First-principles data

With r2SCAN, we obtain for a vanadium atom occupying a Ga lattice site in rock-salt GaN (1 out of 16) a computed maximum gap around the Fermi energy of 1.035 eV. Measurements on undoped GaN (hexagonal) find a band gap of 3.4 eV (298 K, direct, approximate).
Calculations on a S atom occupying a Se lattice site (S$_{Se}$) in KAg$_3$ZrSe$_4$ in P$\bar{4}$3m (1 out of 16) with HSE06 yield a computed maximum gap around the Fermi energy of 2.125 eV and a computed gap between the highest occupied and lowest unoccupied levels of 2.125 eV.
With r2SCAN0, we obtain for an Y atom occupying a Sr lattice site (Y$_{Sr}$) in SrV$_2$O$_5$ in P2$_1$/m (1 out of 4) a computed maximum gap around the Fermi energy of 2.564 eV and a computed gap between the highest occupied and lowest unoccupied levels of 0.000 eV.
With DD-RSH-CAM, we obtain for Al6AsSb5 in Pmm2 a computed maximum gap around the Fermi energy of 1.522 eV and a computed gap between the highest occupied and lowest unoccupied levels of 1.522 eV.